| Crystal | Space group | experiment | Theory | Result |
|---|---|---|---|---|
| BaSn2Te4Tl2 | No. 12 | - | DFT-r2SCAN | formation energy per atom -0.7 eV per atom |
| W2Mo4CoRu3 | Amm2 | - | DFT-PBEsol | atomic volume 15 Å³ per atom |
| HfMoVN3 | Imm2 | - | DFT-PBEsol | atomic volume 10 Å³ per atom |
| AuPd | No. 187 | - | PET-OMat-S (machine-learned potential) | atomic volume 17 Å³ per atom |
| AgCaIS | No. 166 | - | HSE06+D3 | calculated electronic band gap 2.6 eV |
| Mg7S5SeTe | No. 160 | - | MACE-MPA-0 (machine-learned potential) | min. optical phonon freq. at Γ (imag. as negative) 47.47 cm⁻¹ |
| V5W3 | Cmmm | - | HSEsol | calculated electronic band gap 0.0 eV |
| zinc-blende ZnS | No. 216 | band gap 3.67 eV (cubic, 298 K) | ωB97X | calculated Eg (direct) 8.033 eV |